Within r²SCAN+rVV10, F-covered W(100) at a coverage of 2.5 F atoms/nm², starting from the clean surface (lateral cell area of 0.80 nm²) (remark: from a provisional projection; r2SCAN+rVV10's magnetism here may be an artefact) is found to have an average F–W ICOHP of added F bonded to 1 W of -6.01 eV and a mean fluorine–tungsten bond order (ICOBI) for added fluorine bound to 1 W of 0.67.